Simulation summary

Within DFT (r2SCAN), Pb3CdSe4 (Pm-3m, cubic) (remark: doubtful: the cell and its end members may not have kept one structure) is found to have an E_mix (ref. PbSe and CdSe, both Fm-3m) of 44.83 meV/atom.